Computed values

NbNS (P21/c) | r2SCAN+D3(BJ)-ATM | heat of formation: -0.98 eV atom⁻¹
tetragonal Zn3CdTe4 (P-4m2), -1.6% biaxial strain parallel to (001) | CAM-B3LYP | calculated band gap: 4.54 eV
tetragonal SrBaO2 (P4/mmm) | SevenNet-l3i5+D3(BJ) (machine-learned potential) | average volume per atom: 19.6 Å^3/atom
rhombohedral NaSbSe2 (R-3m), +0.75% biaxial strain parallel to (11-20) | PET-OMat-S (machine-learned potential) | strain energy per atom: 0.637 meV per atom | direction-averaged in-plane stress σ_ip (positive for tension): 0.501 GPa